TaTiCo4Al4 [Cmmm, #65] was studied in HSE06, where its calculated Eg equals 0.00 eV.
Within r²SCAN+rVV10, HfZr2NbN4 [Pmm2] is found to have a calculated Eg of 0.00 eV.